Computed values

compound; symmetry; functional; ΔH_mix relative to Cs2Rb2HgBi2 (R-3m) and Cs2Rb2ZnBi2 (R-3m) [meV per atom]
monoclinic Cs4Rb4ZnHgBi4; C2/m; HSE; 0.733